When a Mg atom (bonded to 5 C, and to 2 O of the surface) of intact adsorbed MgCp2 on hydroxylated α-Al2O3(0001) surface with 15.3 bridging OH groups per nm² (adsorbed at an areal density of 0.73/nm²) is calculated with r2SCAN+rVV10 (remark: partly dissociated, with a bond stretched by over 18%), the minimum Mg–C bond length is 2.44 Å, the length of the longest magnesium–carbon bond is 2.54 Å, the d_min(Mg_ads–O_surf) is 2.09 Å, the longest Mg–O bond length to the surface is 2.13 Å and the height above the topmost non-hydrogen atom of the adsorbate-free surface is 1.8 Å.

When a Mg atom (bonded to 10 C, and to O of the surface) of intact adsorbed Mg(EtCp)2 on (101) surface of α-cristobalite SiO2 with a single-silanol density of 4.9 nm⁻² (adsorbed at an areal density of 0.61/nm²) is calculated with r2SCAN+rVV10, the minimum Mg–C bond length is 2.35 Å, the length of the longest magnesium–carbon bond is 2.48 Å, the magnesium–oxygen bond distance to the surface is 2.22 Å and the height above the topmost non-hydrogen atom of the adsorbate-free surface is 2.0 Å.